Simulation summary

Within r²SCAN, La3O4At (space group P4/mmm) is found to have an a-axis lattice constant of 4.158 Å and a lattice constant c of 9.924 Å.
Within PBEsol, IrSn (space group P-3m1) is found to have an a-axis lattice constant of 3.981 Å and a lattice constant c of 5.595 Å.
Within LDA, a two-dimensional (2D) nanosheet of TaGaOCl₄ (space group C2) (1-layer-thick film) is found to have an E<sub>vac</sub> − E<sub>VBM</sub> of 7.16 eV.
Within HSE06, neutral C at an interstitial site in Pt<sub>3</sub>Ag (space group P-6m2) (Pt-rich environment, 36 atoms per supercell) (remark: doubtful: it includes the strain energy of another functional's geometry) is found to have an energy of formation of 1.18 eV.
A neutral In vacancy in Cu<sub>3</sub>In<sub>2</sub> (space group P-3m1) (Cu-rich environment, 45 atoms per supercell) was studied in MS1 (remark: doubtful: it includes the strain energy of another functional's geometry), where its energy of formation equals 1.25 eV.
Within PET-OMat-S (machine-learned potential), CrPd<sub>3</sub>Au (space group C2/c) (remark: not the ground state) is found to have a V/N of 15.6 Å³/atom.
The (001) surface of BaTiO<sub>3</sub> (space group C2/c) (11.9-Å-thick slab) was studied in PBEsol, where its surface energy per unit area equals 0.55 J/m².
Mn substituting for Mg in MgCu2Zn4 (space group I4/mmm) (1 in 4) was studied in PBEsol, where its density of states within about 0.4 eV of the Fermi energy equals 0.302 states/eV per atom, its spin polarization around the Fermi energy equals -6.10 %, its total spin magnetic moment of the cell equals 3.362 Bohr magnetons and its highest spin magnetic moment among all atomic sites equals 3.519 Bohr magnetons.
Within HSE06, TaNbWMo<sub>3</sub> (space group P2<sub>1</sub>/m) is found to have a computed bandgap energy of 0.00 eV.
Within r2SCAN-L, Ta<sub>5</sub>NbC<sub>6</sub> (space group P-3m1) is found to have a density of states within about 0.4 eV of the Fermi energy of 0.308 states/eV per atom.
Within HSE06+D3(BJ), a nanosheet of Hf<sub>2</sub>VS<sub>3</sub>Se<sub>3</sub> (space group Cm) (1-layer slab) is found to have a highest spin magnetic moment among all atomic sites of 1.161 Bohr magnetons.
A neutral O vacancy (site 2 of 4) in LiScAs<sub>2</sub>O<sub>7</sub> (space group C2) (33 atoms per supercell) was studied in HSE06, where its maximum change in position of a host atom equals 0.843 Å.
Within r2SCAN+D3(BJ)-ATM, RbSnCl2I (space group P21/m) is found to have a V/N of 35.6 Å³/atom.
Within HSE06, the (010) surface of α-OsP<sub>4</sub> (18.7-Å-thick slab) is found to have an electron affinity (EA) of 4.74 eV.
Within r²SCAN, the (010) surface of CsHSe (space group P2<sub>1</sub>/m) (11.1-Å-thick slab) is found to have an E<sub>vac</sub> − E<sub>VBM</sub> of 4.49 eV.
Within HSE06, the (100) surface of CdZn<sub>4</sub>S<sub>2</sub>Se<sub>3</sub> (space group Imm2) (5.9-Å-thick slab) is found to have a computed bandgap energy of 2.83 eV.
Within LDA+SOC, the (0001) surface of CrRu<sub>3</sub> (space group P6<sub>3</sub>/mmc) (4.2-Å-thick slab) is found to have a density of states within about 0.2 eV of the Fermi energy of 1.155 states/eV per atom.
The (001) surface of Sc<sub>2</sub>S<sub>3</sub> (space group Fddd) (10.9-Å-thick slab) was studied in r²SCAN, where its electron affinity (EA) equals 4.01 eV.
Within SCAN+rVV10, a neutral Ge vacancy (site 2 of 5) in Ti<sub>5</sub>Pt<sub>4</sub>NiGe<sub>5</sub> (space group Cm) (45 atoms per supercell) (remark: doubtful: the moment doesn't fit the electron count, so bands are partly filled on this k-mesh) is found to have a total spin magnetic moment of the cell of 1.759 Bohr magnetons and a highest spin magnetic moment among all atomic sites of 0.230 Bohr magnetons.
A neutral Ni antisite on the Si site in Sc<sub>3</sub>NiGa<sub>3</sub>Si<sub>2</sub> (space group P31m) (27 atoms per supercell) was studied in HSE06, where its density of states within about 0.4 eV of the Fermi energy equals 0.293 states/eV per atom.
The (110) surface of U<sub>2</sub>PtC<sub>2</sub> (space group I4/mmm) (7.4-Å-thick slab) was studied in PBEsol, where its net magnetization equals 0.58 μB per atom.
Within r²SCAN, ordered Ta<sub>0.5</sub>Nb<sub>1.5</sub>Au (space group Imma) is found to have a density of states within about 0.4 eV of the Fermi energy of 0.722 states/eV per atom and an excess enthalpy over a mechanical mixture of P4/nmm Nb<sub>2</sub>Au and P4/nmm Ta<sub>2</sub>Au of 1.805 meV per atom.
Within LDA, Zn<sub>3</sub>Se<sub>2</sub>Te (space group I-4m2) is found to have a harmonic mean of the directional hole effective masses of 0.168 m_e.
Within PBEsol, Ti<sub>3</sub>GaC (space group C2/m) is found to have a density of states within about 0.4 eV of the Fermi energy of 0.773 states/eV per atom.